DFT results

DFT-HSE06 predicts that a neutral vacant Ag site (Va(Ag)) in Ag6Al (R-3) (28-atom cell, Al-rich) (remark: doubtful: it includes the strain energy of another functional's geometry) has an E_f of 0.7 eV.